## clean (110) surface of tungsten, HfCl4 adsorbed on a full inhibitor layer of benzaldehyde (bound by benzaldehyde → C7H5O* + ½ H2; 2.0 per nm²), 1.48 nm² supercell
transition-state theory on r2SCAN+rVV10 results
remark: not checked against measurements; the inhibitors move aside, over an unknown barrier; with estimated vibrations
Arrhenius activation energy of molecular desorption at 250 °C: 1.56 eV
log10 of the prefactor of molecular desorption in s⁻¹ at 250 °C: 18.3
log10 of the molecular desorption rate constant in s⁻¹ at 150 °C: -0.2
log10 of the molecular desorption rate constant in s⁻¹ at 250 °C: 3.3
log10 of the molecular desorption rate constant in s⁻¹ at 350 °C: 5.7